{"compound": "RhV6Si", "space_group": "No. 200", "method": "PET-OMAD-S (machine-learned potential)", "remark": "without LO-TO splitting", "ω_max(Γ) [1/cm]": 341}
{"compound": "In2S2Se", "space_group": "No. 44", "method": "HSE", "computed lowest direct bandgap [eV]": 1.296, "hole conductivity effective mass (directional harmonic mean) [m_e]": 0.978}